Computed values

Calculations on a full inhibitor layer of 1-hexene (bound by BuCHCH2 → C6H11* + ½ H2) on bare Ru(0001) slab (1.57 nm² surface unit cell, packing density 4.4 molecules/nm²) with r²SCAN+rVV10 (remark: the full layer's count is a toss-up) yield a work function of 3.59 eV.
Calculations on bare Cu(110) following bromine adsorption, 11.2 × 10¹⁴ cm⁻² Br added (0.72 nm² supercell) with r²SCAN+rVV10 (remark: a rebuilt layer, which a real surface needn't reach; this method missed its lab check on level shifts) yield a work function of 5.96 eV and a change in work function from the unmodified surface of 1.42 eV.
Calculations on Ti on Al(111) in pseudomorphic registry (2 ML) with r²SCAN+rVV10 yield a work function of 4.17 eV, a shortest distance from the first layer to substrate Al of 2.83 Å, a magnitude of the top layer's Hirshfeld spin moment per atom of 1.31 μB and a top layer's d-band centre relative to the Fermi level of 1.24 eV.
Calculations on a layer of F adatoms on the Si-terminated TiSi(210) surface (b < c < a setting) (supercell area of 0.97 nm²) with rev-vdW-DF2 (remark: the surface itself rearranges; lies above a mixture of thinner and denser layers in rev-vdW-DF2) yield a work function (14.4 per nm²) of 5.43 eV and a mean Bader charge per adsorbate (14.4 per nm²) of -0.82 e.
Calculations on Bi single atom on a free-standing 1H-TaS2 monolayer with a single O-for-S substitution in the top S layer (where the adatom comes to rest from above, 2D periodic sheet model with 48 atoms) with rev-vdW-DF2 yield a work function (on the atom's side) of 5.22 eV.
With rev-vdW-DF2, we obtain for an adlayer of NH2 on the Al termination of RuAl(100) (supercell area of 1.07 nm²) a work function (7.4 per nm²) of 3.01 eV, a mean Bader charge per adsorbate (7.4 per nm²) of -0.85 e, a work function (12.1 per nm²) of 3.04 eV, a mean Bader charge per adsorbate (12.1 per nm²) of -0.84 e, a work function (14.9 per nm²) of 2.92 eV and a mean Bader charge per adsorbate (14.9 per nm²) of -0.80 e.
With RPBE on rescaled r²SCAN geometries, we obtain for an unsupported nanowire of diameter 0.84 nm with its axis along [2-1-10], made of niobium silicide (NbSi2) (space group P6_222) (wire stoichiometry Nb6Si12, 18 atoms in the 1D unit cell) (remark: this method missed its lab check on elements' work functions; partly reconstructed from the ideal cut) a work function of 4.44 eV.
With r²SCAN+rVV10, we obtain for pseudomorphic Pt on W(100) (1 monolayer) (remark: the slab's magnetism may be an artefact) a work function of 5.52 eV, a shortest distance from the first layer to substrate W of 2.65 Å, a Bader charge per atom of the first layer of -0.76 e, a magnitude of the top layer's Hirshfeld spin moment per atom of 0.01 μB and a top layer's d-band centre relative to the Fermi level of -3.00 eV.
With r²SCAN+rVV10, we obtain for single Mg atom on free-standing graphene with a six-atom vacancy (one ring removed) whose 6 edge atoms are each terminated by one H (adsorption geometry, 72-atom sheet under periodic boundary conditions) a work function (on the atom's side) of 4.16 eV.
With PBEsol on rescaled r²SCAN geometries, we obtain for a free-standing 1.35 nm thick (110) film of W (space group Im-3m) (6 atomic layers) (remark: this method missed its lab check on elements' work functions) a work function of 4.90 eV.
Calculations on Rh(111) slab with a SiH adsorbate layer (supercell area of 1.01 nm²) with rev-vdW-DF2 yield a work function (1.0 per nm²) of 5.24 eV, a mean Bader charge per adsorbate (1.0 per nm²) of 0.89 e, a work function (4.0 per nm²) of 4.73 eV, a mean Bader charge per adsorbate (4.0 per nm²) of 0.87 e, a work function (6.0 per nm²) of 4.46 eV and a mean Bader charge per adsorbate (6.0 per nm²) of 0.86 e.
Calculations on Mo (110) surface, no adsorbates (0.84 nm² supercell) with r²SCAN+rVV10 yield a work function of 4.66 eV.
Calculations on an adlayer of MeCp on Hf/N-terminated HfN(100) (supercell area of 1.54 nm²) with rev-vdW-DF2 yield a work function (2.6 per nm²) of 3.01 eV, a mean Bader charge per adsorbate (2.6 per nm²) of -0.68 e, a work function (3.2 per nm²) of 3.54 eV and a mean Bader charge per adsorbate (3.2 per nm²) of -0.63 e.
With r²SCAN+rVV10, we obtain for Hf on Ti(0001) in pseudomorphic registry (2 ML) (remark: the slab's magnetism may be an artefact) a work function of 4.65 eV, a shortest distance from the first layer to substrate Ti of 3.03 Å, a magnitude of the top layer's Hirshfeld spin moment per atom of 0.49 μB and a top layer's d-band centre relative to the Fermi level of 1.71 eV.
Calculations on bare Ni(111) following chlorine adsorption, 4.8 × 10¹⁴ cm⁻² Cl added (0.62 nm² supercell) with RPBE//r²SCAN+rVV10 (remark: its electronic state is in doubt; r2SCAN+rVV10 missed its lab check on level shifts) yield a work function of 4.93 eV and a change in work function from the unmodified surface of 0.01 eV.
With rev-vdW-DF2, we obtain for an adlayer of CH3C on the Al termination of Al3Ti(110) (supercell area of 1.4 nm²) (remark: the surface itself rearranges; at best metastable in rev-vdW-DF2) a work function (8.6 per nm²) of 3.63 eV.
With r²SCAN+rVV10, we obtain for pseudomorphic Fe on V(100) (3 monolayers) (remark: the program warned about an electronic state; the slab's magnetism may be an artefact) a work function of 3.92 eV, a shortest distance from the first layer to substrate V of 2.51 Å, a Bader charge per atom of the first layer of -0.41 e, a magnitude of the top layer's Hirshfeld spin moment per atom of 3.22 μB and a top layer's d-band centre relative to the Fermi level of -1.41 eV.
With r²SCAN+rVV10, we obtain for Cu on Ni(100) in pseudomorphic registry (2 ML) a work function of 4.68 eV, a shortest distance from the first layer to substrate Ni of 2.51 Å, a Bader charge per atom of the first layer of 0.03 e, a magnitude of the top layer's Hirshfeld spin moment per atom of 0.00 μB and a top layer's d-band centre relative to the Fermi level of -2.54 eV.
Calculations on Au on Al(110) in pseudomorphic registry (3 ML) with r²SCAN+rVV10 yield a work function of 5.17 eV, a shortest distance from the first layer to substrate Al of 2.64 Å, a magnitude of the top layer's Hirshfeld spin moment per atom of 0.00 μB and a top layer's d-band centre relative to the Fermi level of -3.49 eV.
With r2SCAN meta-GGA, we obtain for an unsupported (001) film with a thickness of 2.98 nm, made of titanium silicide (TiSi2) (space group Fddd) (slab of 14 atomic planes, indexed with a shortest and c longest) (remark: this method missed its lab check on elements' work functions) a work function of 3.60 eV.
With r2SCAN meta-GGA, we obtain for a free-standing 1.09 nm diameter [100] nanowire of NiSi (space group Pnma) (40 atoms per repeat, as Ni20Si20) (remark: this method missed its lab check on elements' work functions; partly reconstructed from the ideal cut) a work function of 4.74 eV.
With RPBE on rescaled r²SCAN geometries, we obtain for an unsupported nanowire of diameter 1.97 nm with its axis along [110], made of nickel silicide (NiSi2) (space group Fm-3m) (wire stoichiometry Ni30Si59, 89 atoms in the 1D unit cell) (remark: this method missed its lab check on elements' work functions) a work function of 4.42 eV.
Calculations on an unsupported (111) film with a thickness of 1.89 nm, made of intermetallic Al3Sc (space group Pm-3m) (8 monolayers) with r2SCAN meta-GGA (remark: this method missed its lab check on elements' work functions) yield a work function of 4.38 eV.
With r²SCAN+rVV10, we obtain for pseudomorphic Al on clean Ta-terminated θ-TaN(0001) (3 ML) (remark: the slab's magnetism may be an artefact) a work function of 4.18 eV, a shortest distance from the first layer to substrate Ta of 2.82 Å, a Bader charge per atom of the first layer of 0.14 e and a magnitude of the top layer's Hirshfeld spin moment per atom of 0.00 μB.
With rev-vdW-DF2, we obtain for a layer of N adatoms on tetragonal MoSi2(110) with Mo/Si termination (supercell area of 1.25 nm²) (remark: the surface itself rearranges; may be far too high, as forms that rebuild the surface were set aside) a work function (12.0 per nm²) of 5.17 eV, a mean Bader charge per adsorbate (12.0 per nm²) of -2.00 e, a work function (13.6 per nm²) of 5.09 eV, a mean Bader charge per adsorbate (13.6 per nm²) of -2.00 e, a work function (16.8 per nm²) of 4.82 eV and a mean Bader charge per adsorbate (16.8 per nm²) of -2.00 e.
With DFT (PBEsol), we obtain for an unsupported (111) film with a thickness of 2.26 nm, made of Pt (space group Fm-3m) (10 monolayers) (remark: this method missed its lab check on elements' work functions) a work function of 5.84 eV.
With PBEsol on rescaled r²SCAN geometries, we obtain for a free-standing 0.48 nm diameter [001] nanowire of CuAl2 (space group I4/mcm) (6 atoms per repeat, as Al4Cu2) (remark: this method missed its lab check on elements' work functions; counted from a Fermi level inside its gap) a work function of 4.17 eV.
Calculations on an acac overlayer on the mixed Co/Si termination of CoSi(100) (1.17 nm² cell, acac: acetylacetonate) with rev-vdW-DF2 yield a work function (3.4 per nm²) of 3.03 eV, a mean Bader charge per adsorbate (3.4 per nm²) of -0.95 e, a work function (4.3 per nm²) of 4.56 eV, a mean Bader charge per adsorbate (4.3 per nm²) of -0.86 e, a work function (5.1 per nm²) of 4.15 eV and a mean Bader charge per adsorbate (5.1 per nm²) of -0.81 e.
Calculations on pseudomorphic Mo on clean Ta-terminated θ-TaN(0001) (3 ML) with r²SCAN+rVV10 (remark: the slab's magnetism may be an artefact) yield a work function of 4.41 eV, a shortest distance from the first layer to substrate Ta of 2.72 Å, a Bader charge per atom of the first layer of -0.14 e, a magnitude of the top layer's Hirshfeld spin moment per atom of 0.00 μB and a top layer's d-band centre relative to the Fermi level of -0.16 eV.
With rev-vdW-DF2, we obtain for Ir(111) slab with a NH2 adsorbate layer (supercell area of 1.03 nm²) a work function (15.5 per nm²) of 4.08 eV and a mean Bader charge per adsorbate (15.5 per nm²) of -0.25 e.
Calculations on an unsupported nanowire of diameter 0.66 nm with its axis along [110], made of niobium phosphide (NbP) (space group I4_1md) (wire stoichiometry Nb5P5, 10 atoms in the 1D unit cell) with PBEsol on rescaled r²SCAN geometries (remark: this method missed its lab check on elements' work functions; partly reconstructed from the ideal cut) yield a work function of 4.41 eV.
With r²SCAN+rVV10, we obtain for pseudomorphic Ta on Al(111) (2 monolayers) a work function of 5.28 eV, a shortest distance from the first layer to substrate Al of 2.85 Å, a magnitude of the top layer's Hirshfeld spin moment per atom of 0.00 μB and a top layer's d-band centre relative to the Fermi level of 1.17 eV.